Computed values

1. tetragonal Al₂GaMgZn (space group I4mm), Hg(Al), substituted fraction x = 1/10: AM05 near-Fermi-level density of states (DOS, window half-width ≈ 0.4 eV) 0.244 states/eV per atom
2. orthorhombic AuSn (space group Pnma), (1 0 0) surface, thickness t = 8.7 Å: HSE06 (remark: doubtful) near-Fermi-level density of states (DOS, window half-width ≈ 0.2 eV) 0.338 states/eV per atom
3. tetragonal As₂Cu₄Y (space group P4₂/mnm), (1 0 0) surface, thickness t = 3.7 Å: PBEsol surface energy per unit area 1.30 J/m^2
4. hexagonal barium iridate (BaIrO₃) (space group P6₃mc), (11-20) surface, thickness t = 11.4 Å: HSE06 (remark: doubtful: it includes the strain energy of another functional's geometry) surface energy per unit area 0.53 J/m^2
5. rhombohedral Ca₄IrO₆ (space group R-3c), Ga(Ir), substituted fraction x = 1/4: B1WC (remark: doubtful: the cells may be in different spin or electronic states, so their differences needn't come from the stated change) calculated max. energy gap near EF 2.968 eV
6. La6CN2 (space group P-1), (110) surface, 12.4 Å film: HISS (remark: doubtful: it includes the strain energy of another functional's geometry) surface energy per unit area 0.74 J/m^2
7. rhombohedral NiO₂Pt (space group R-3m), (11-20) surface, thickness t = 5.7 Å: HSE06 (remark: not the ground state; doubtful: it includes the strain energy of another functional's geometry) surface energy per unit area 1.05 J/m^2
8. tetragonal Cu₂HgSnTe₄ (space group I-42m), Fe(Cu), substituted fraction x = 1/8: vdW-DF2 (remark: doubtful: the moment doesn't fit the electron count, so bands are partly filled on this k-mesh) total spin moment per cell 3.176 μ_B, largest local spin magnetic moment μ_spin 2.747 μ_B
9. tetragonal Ti₂W (space group I4/mmm), V(W)⁰, 27 atoms per supercell: r2SCAN+rVV10+SOC near-Fermi-level density of states (DOS, window half-width ≈ 0.4 eV) 1.482 states/eV per atom
10. KTe₂Zr, thin film exposing the (11-20) face, around 8 Å in thickness, indices relative to the ordered structure's axes, outermost K exchanged for Cs: HSE06 calculated band gap 0.00 eV
11. hexagonal Ca₃In₃Pt₂ (space group P-62m), (10-10) surface, thickness t = 12.7 Å: optB88-vdW calculated band gap 0.00 eV
12. orthorhombic BaH₈Ni₂Sr₃ (space group Amm2): LDA (remark: doubtful: it includes the strain energy of another functional's geometry) excess enthalpy over a mechanical mixture of I4/mmm Sr₂NiH₄ and I4/mmm Ba₂NiH₄ 7.080 meV/atom